First-principles data

compound & space group & case & functional & remark & result & lab value \\
\hline
Cr5S8 & C2/m & - & r²SCAN & - & shear modulus μ 45 GPa; E 112 GPa & - \\
2H-WTe2 & P63/mmc & - & HSE & - & calculated lowest direct bandgap 1.36 eV & - \\
GaSiO3 & I41/a & - & HSE & - & calculated lowest direct bandgap 4.43 eV; calculated Eg^SOC 4.41 eV & - \\
Mg3MoO6 & R-3 & - & HSE & - & calculated lowest direct bandgap 4.06 eV; density 4.08 g/cm3; signed distance to the hull of all other phases (positive above) 77 meV atom⁻¹ & - \\
AgFeV2O7 & P-1 & - & Boltzmann equation in r2SCAN & without scattering by spins & κL,max/κL,min at 300 K (r2SCAN, BTE) 1.10; lowest principal lattice thermal conductivity at 300 K from the phonon Boltzmann equation with r2SCAN force constants 1.59 W/(m K); mean phonon thermal conductivity at 300 K calculated with the r2SCAN functional 1.68 W/(m K) & - \\
KSnAs & P63mc & - & Boltzmann equation in r2SCAN+rVV10 & - & Wigner coherence term as a fraction of the total lattice thermal conductivity at 300 K (r2SCAN, Boltzmann transport) 2.04 %; κL,max/κL,min (r2SCAN+vdW, 300 K) 1.85; κ_lat along the lowest-conductivity axis (T = 300 K, r2SCAN+rVV10) 2.19 W/(m K); mean phonon Γ/ω (r2SCAN+vdW, 300 K) 1.5 %; isotropic average of the lattice thermal conductivity tensor at 300 K (Boltzmann transport, r2SCAN meta-GGA) 3.43 W/(m K) & - \\
Fe6CoGe & R-3m & - & r²SCAN & - & cell volume per atom 11.8 A^3/atom & - \\
Nb2In4C5 & R-3m & - & r²SCAN & - & cell volume per atom 14.6 A^3/atom & - \\
Cr3MnAl2 & P4mm & - & r2SCAN+DMFT at 600 K with a fixed double counting & - & resistivity change with the assumed scattering rate scaled by 0.1 64 % & - \\
La4Te3S & R-3m & - & LDA & - & cell volume per atom 29.8 A^3/atom & - \\
Hf5C4N & Immm & - & r²SCAN & - & heat of formation -1.30 eV per atom & - \\
CdAl4As4S & Imm2 & - & r²SCAN & - & cell volume per atom 23.2 A^3/atom & - \\
CuGaGeS4 & I-4 & - & ensemble Monte Carlo (on r2SCAN's valleys corrected by HSE06) & - & (v_peak − vd(2E_peak))/v_peak for electrons 11 %; electron vd,max 0.766 10⁷ cm/s; field strength at which the electron drift velocity rises to 90% of its maximum 83 kV/cm; longitudinal electron mobility (∥ E, Monte Carlo) 160 cm²/(V s); average carrier energy for electrons under a 100 kV/cm applied field 0.084 eV; average electron transit velocity for the first 50 nm traveled in a 100 kV/cm field 0.72 10⁷ cm/s & - \\
Sr2CaSi2N2 & P21/m & (110) surface & r²SCAN & - & E_surf 0.87 J m⁻² & - \\
LiCa3Ni & Pnma & spin-orbit: if heavy & anisotropic Eliashberg theory in r2SCAN & - & Tc (anisotropic Eliashberg, r2SCAN, any SOC correction included) 0.0 K & - \\
WAl5 & P6322 & (20-21) surface & r²SCAN & - & E_surf 1.72 J m⁻² & - \\
cubic perovskite BaZrO3 & - & gap: HSE06, wavelength: 589, thickness: 500 & r2SCAN with independent particles and HSE06's gap, at 589 nm & - & sub-direct-gap refractive index n(589 nm) 2.07; optical birefringence at λ = 589 nm (provided ħω is below the direct bandgap) 0.000 & - \\
ZrB & R-3m & - & isotropic Eliashberg theory in r2SCAN & - & r2SCAN-based isotropic Migdal–Eliashberg critical temperature corrected for spin-orbit interaction where applicable 0.0 K & - \\
K3Ta3O6(BO3)2 & P-62m & - & r2SCANh & - & heat of formation -2.88 eV per atom & - \\
BaTi6O13 & P-1 & - & r2SCANh & without LO-TO splitting & top zone-centre optical mode 867 cm-1 & - \\
In2AlP3 & Imm2 & - & r²SCAN & - & ion-clamped dielectric constant (r²SCAN) 8.71 & - \\
Ca4YO(BO3)3 & Cm & - & r²SCAN & - & heat of formation -3.24 eV per atom & - \\
Y2Te2Se & P-3m1 & - & Boltzmann equation in r2SCAN+rVV10 & - & Wigner coherence term as a fraction of the total lattice thermal conductivity at 300 K (r2SCAN, Boltzmann transport) 2.00 %; κL,max/κL,min at 300 K (r2SCAN, BTE) 5.28; lowest principal lattice thermal conductivity at 300 K from the phonon Boltzmann equation with r2SCAN force constants 0.69 W/(m K); ⟨Γ/ω⟩ (phonon BTE, r2SCAN, 300 K) 1.80 %; r²SCAN+rVV10 κl,avg at T = 300 K 2.67 W/(m K) & - \\
CaCu2SiTeSe3 & Cm & - & r²SCAN & - & net spin moment 0.00 μ_B/atom & - \\
Sr9Bi3N2 & P4/mmm & - & r2SCAN+rVV10 & - & heat of formation -0.94 eV per atom & - \\
Mn4Ir7Ge6 & Im-3m & - & r²SCAN & - & calculated Eg 0.00 eV & - \\
LiSc4O5 & I4/m & - & r²SCAN & - & density 4.22 g/cm3; signed distance to the hull of all other phases (positive above) 47 meV atom⁻¹; atomisation energy per atom 6.37 eV per atom; density of states at the Fermi energy 0.29 per eV per atom & - \\
MnIr2 & Cm & (10-1) surface & r2SCAN+rVV10 & - & E_surf 2.86 J m⁻² & - \\
Ba2CaWO6 & I4/m & - & r²SCAN & - & lattice thermal conductivity along the a axis at 300 K from the Boltzmann transport equation with r2SCAN 1.36 W/(m K); lattice thermal conductivity along the b axis at 300 K (BTE, r2SCAN) 1.36 W/(m K); κL along c at 300 K (r2SCAN-BTE) 1.42 W/(m K); phonon mean free path at 50% cumulative lattice thermal conductivity at 300 K (BTE, r2SCAN) 1.6 nm; isotopically pure average lattice thermal conductivity at 300 K (r2SCAN, BTE) 1.39 W/(m K); relative weight of four-phonon processes in the scattering of heat-conducting phonons at 300 K (r2SCAN Boltzmann transport) 25.9 % & - \\
Y2MoRu3 & R-3m & - & r2SCAN+rVV10 & the magnetic order is undecided & net spin moment 0.12 μ_B/atom & - \\
K2NaAlAs2 & Ibam & - & r2SCAN+rVV10 & - & density 2.89 g/cm3; signed distance to the hull of all other phases (positive above) -64 meV atom⁻¹; atomisation energy per atom 2.87 eV per atom & density = 2.85 g/cm³ (orthorhombic, X-ray density) \\
TaNiAl & Amm2 & (011) surface & r²SCAN & - & E_surf 2.54 J m⁻² & - \\